| formula | space group | system | method | median free path (heat carriers) [nm] | median speed (heat carriers) [km/s] | median lifetime (heat carriers) [ps] |
|---|---|---|---|---|---|---|
| tetragonal MgCuAs | No. 129 | at 300 K | r2SCAN | 11 | 2.5 | 4.4 |
| hexagonal KCr₃Se₃ | No. 176 | at 600 K | r2SCAN | 5.4 | 1.7 | 2.6 |
| monoclinic Fe₃(PO₄)₂(OH)₂ | No. 14 | at 300 K | r²SCAN+U | 14 | 3.3 | 4.1 |
| rhombohedral HgGa₄As₄S | No. 160 | at 300 K | r2SCAN | 27 | 2.1 | 14 |
| hexagonal Al₂(SeO₃)₃ | No. 176 | at 300 K | r2SCAN | 54 | 3.0 | 15 |
| LuCu2O4 | C2/c | at 600 K | r2SCAN | 40 | 2.8 | 12 |
| monoclinic ThWO₄(TeO₃) | No. 14 | at 300 K | r2SCAN | 6.2 | 1.8 | 4.4 |
| SrCaZnSb2 | Cmc21 | at 600 K | r²SCAN+rVV10 | 7.3 | 1.9 | 4.0 |
| triclinic MgFeV(P₂O₇)₂ | No. 1 | at 600 K | r²SCAN+U | 13 | 3.5 | 3.0 |
| monoclinic Pr₃AsS₅Cl₂ | No. 9 | at 300 K | r2SCAN | 28 | 2.3 | 11 |
| tetragonal Zn₂SiTe₄ | No. 121 | at 600 K | r²SCAN+rVV10 | 49 | 1.9 | 25 |
| Ba3CaSi2 | Ibam | at 600 K | r2SCAN | 3.3 | 1.6 | 2.9 |